Calculated properties

Task: estimate the r2SCAN result for CrPd₁₄In (space group P4/mmm, tetragonal).
Answer: In NQCC (absolute value) 11.5 MHz and max. NQR freq. (In) 1.91 MHz

Task: estimate the r2SCAN result for Ti3Ni4Ge2Si2 (space group Immm).
Answer: Ge NQCC (absolute value) 36.8 MHz, max. NQR freq. (Ge) 5.95 MHz, Vzz(Si) -2.18 ×10²¹ V/m² and electric field gradient asymmetry η at the silicon nucleus 0.29

Q: What does r2SCAN give for Sr₂Ni₅Ge₄ (space group Fmmm, orthorhombic)?
A: The Ge NQCC (absolute value) is 37.7 MHz and the max. NQR freq. (Ge) is 5.85 MHz.

Q: What does r2SCAN give for Ca₂CoPt₃Si₄ (space group P4̄m2, tetragonal)?
A: The Co NQCC (absolute value) is 33.3 MHz and the max. NQR freq. (Co) is 7.14 MHz.

Task: estimate the r2SCAN result for Ca₄GeP (space group P4/mmm, tetragonal).
Answer: Ge NQCC (absolute value) 4.71 MHz, max. NQR freq. (Ge) 0.785 MHz, Vzz(P) -0.27 ×10²¹ V/m² and electric field gradient asymmetry η at the phosphorus nucleus 0.00

Task: estimate the r²SCAN+U result for RbMoO(PO₄)Cl (space group P4/nmm, tetragonal).
Answer: Cl NQCC (absolute value) 8.72 MHz and max. NQR freq. (Cl) 4.36 MHz

Task: estimate the r²SCAN+rVV10 result for RbGdTe₄ (space group P4/nbm, tetragonal).
Answer: Gd NQCC (absolute value) 108 MHz, max. NQR freq. (Gd) 54.2 MHz, Vzz(Te) 72.0 ×10²¹ V/m² and electric field gradient asymmetry η at the tellurium nucleus 0.20

Q: What does r2SCAN give for ScCuAg2 (space group I-4m2)?
A: The Cu NQCC (absolute value) is 8.34 MHz and the max. NQR freq. (Cu) is 4.17 MHz.

Q: What does r²SCAN+U+rVV10 give for SrCo₂Br₆ (space group C2/c, monoclinic)?
A: The Co NQCC (absolute value) is 30.4 MHz and the max. NQR freq. (Co) is 6.40 MHz.

Task: estimate the r2SCAN result for Sr₂PdAg₃Sn₄ (space group P4̄m2, tetragonal).
Answer: Pd NQCC (absolute value) 22.3 MHz and max. NQR freq. (Pd) 6.70 MHz

Task: estimate the r2SCAN result for La2Rh5Cu2In (space group P4/mbm).
Answer: Cu NQCC (absolute value) 36.8 MHz, max. NQR freq. (Cu) 19.3 MHz, Vzz(In) -6.49 ×10²¹ V/m², electric field gradient asymmetry η at the indium nucleus 0.00, In NQCC (absolute value) 121 MHz and max. NQR freq. (In) 20.2 MHz

Q: What does r²SCAN+rVV10 give for Rb2NaInCl6 (space group P21/c)?
A: The Na NQCC (absolute value) is 0.184 MHz, the max. NQR freq. (Na) is 0.095 MHz, the Vzz(In) is 0.26 ×10²¹ V/m², the electric field gradient asymmetry η at the indium nucleus is 0.30, the In NQCC (absolute value) is 4.82 MHz and the max. NQR freq. (In) is 0.797 MHz.

Q: What does r2SCAN give for UAsS (space group P4/nmm, tetragonal)?
A: The S NQCC (absolute value) is 2.75 MHz and the max. NQR freq. (S) is 1.37 MHz.

Task: estimate the r²SCAN+rVV10 result for KGeAs (space group P63mc).
Answer: Ge NQCC (absolute value) 48.5 MHz, max. NQR freq. (Ge) 8.08 MHz, Vzz(As) -10.8 ×10²¹ V/m², electric field gradient asymmetry η at the arsenic nucleus 0.00, As NQCC (absolute value) 81.1 MHz and max. NQR freq. (As) 40.5 MHz

Task: estimate the r2SCAN result for Sc₄CoPd₂ (space group R3̄m, rhombohedral).
Answer: Pd NQCC (absolute value) 30.6 MHz and max. NQR freq. (Pd) 9.16 MHz

Q: What does r2SCAN give for V3Ga2N (space group P4132)?
A: The Ga NQCC (absolute value) is 17.0 MHz, the max. NQR freq. (Ga) is 8.50 MHz, the Vzz(N) is -0.80 ×10²¹ V/m², the electric field gradient asymmetry η at the nitrogen nucleus is 0.00, the N NQCC (absolute value) is 0.397 MHz and the max. NQR freq. (N) is 0.297 MHz.